{"formula": "an extra Mn atom in amorphous Si3N4", "case": "charge +1, Fermi level at mid-gap, mean over cells' lowest sites", "xc": "r²SCAN+rVV10 on r²SCAN geometries", "remark": "not checked against measurements; a learned potential made the glass; the guest binds to a flaw of the glass in some cells", "insertion energy relative to bulk Mn [eV]": 0.25, "solution energy relative to an isolated Mn atom [eV]": -3.20}